First-principles data

formula	symmetry	case	theory	result
Al₂CdO₄	Imma, #74	+3% (001) biaxial strain	DSH	calculated Eg^dir 5.018 eV
C₆H₁₂N₂PdS₄	P1̄, #2	-	DSH	calculated Eg^dir 5.046 eV
K2PdSe2	Cmc21	-	DFT (PBEsol)	calculated Eg^dir 1.287 eV
ZnGaF5	Immm	+3% uniaxial strain along [100]	HSE06 hybrid DFT	calculated Eg^dir 6.651 eV; uniaxial stress (tension positive) 5.230 GPa
HfAg₂TeO₆	Fm3̄m, #225	-	DFT-LDA	calculated Eg^dir 1.829 eV
ordered Cs₀.₅K₀.₅ZnSb₀.₇₅P₀.₂₅	Cm, #8	uniaxially strained by +2.4% along [001], zero transverse strain	HSE06 hybrid DFT	calculated Eg^dir 0.618 eV; total energy per atom referenced to zero strain 4.390 meV/atom; uniaxial stress (tension positive) 1.792 GPa
PdAg₂O₂	Immm, #71	-	r2SCAN meta-GGA	calculated Eg^dir 1.102 eV
Na2ScSbSe2S2	P2/m	-	CAM-B3LYP	calculated Eg^dir 4.543 eV
ordered Hf₀.₅Zr₀.₅O₂	Cmmm, #65	-	HSE06@PBE	calculated Eg^dir 5.644 eV
LaCsS₂	R3̄m, #166	+1.6% (112̄0) biaxial strain	DFT-LDA	calculated Eg^dir 2.479 eV
ordered Cs₀.₅Rb₀.₅CaSb	P4mm, #99	-	DFT (PBEsol)	calculated Eg^dir 1.621 eV
CuPN2	I-42d	+1.2% biaxial strain in the (001) plane	HSE06 hybrid DFT	calculated Eg^dir 3.783 eV; median energy of optical excitations 10.06 eV; total energy per atom referenced to zero strain 2.070 meV/atom; ⟨σ∥⟩ (tension positive) 3.067 GPa
ordered LiAl₀.₅Ga₀.₅S₀.₅Se₁.₅	P1, #1	-	HSE06 hybrid DFT	calculated Eg^dir 3.823 eV; directionally averaged hole effective mass (harmonic mean) 0.577 m_e
ordered Rb₂Te₀.₅S₀.₅Se₂	Cm, #8	+2.4% (100) biaxial strain	SCAN+rVV10	calculated Eg^dir 1.037 eV
C₅₀H₅₆F₄N₄O₂	P1̄, #2	-	r²SCAN+D3(BJ)	calculated Eg^dir 0.420 eV
ordered Cs₀.₅K₀.₂₅Rb₀.₂₅Mg₀.₅Cd₀.₅Sb	Fmm2, #42	+2.4% [100] uniaxial strain	M11	calculated Eg^dir 4.862 eV